Crystal & System & Theory & Remark & Energy relative to 0.875 rutile TiO2 + 0.063 corundum Al2O3 [meV per formula unit] \\
\hline
oxygen-deficient Al-doped rutile TiO$_2$ (2 Ti-site Al and 1 O vacancy in 16 f.u.) & single quasirandom atomic arrangement, relaxed to σ$_{ij}$ = 0 & r2SCAN+rVV10 & not checked against measurements & 109.5 \\